Simulation summary

According to HSE06, MnPd2PtO6 (Cmmm, orthorhombic) (remark: doubtful: the cell and its end members may not have kept one structure) has a mixing enthalpy with respect to Cmmm MnPt3O6 and Cmmm MnPd3O6 of 44.39 meV per atom.